DFT results

formula & symmetry & theory & remark & excess enthalpy over a mechanical mixture of Pmmm Ba4SSe3 and Pmmm Sr4SSe3 [meV atom⁻¹] \\
\hline
SrBa3SSe3 & Pmmm & WC & doubtful: it includes the strain energy of another functional's geometry & 9.062 \\
Ba2Sr2SSe3 & Pmmm & WC & doubtful: it includes the strain energy of another functional's geometry & 23.24 \\